- (102) Ni2GeSe surface [Pmma]: r2SCAN+rVV10 surface energy γ 0.9 J/m^2
- NaAlTe2 [Fdd2], (100) surface, against: water: band alignment in G0W0 (on r2SCAN's bands) G₀W₀ ionisation potential (IP) 6.26 eV, EA (G0W0) 2.58 eV, G₀W₀ band-edge margin for HER at pH 7 1.45 eV, O₂/H₂O redox energy at pH 7 relative to the G0W0 quasiparticle VBM 1.01 eV, G₀W₀ minimum band-edge margin for overall water splitting at neutral pH on the lowest-energy surface 1.01 eV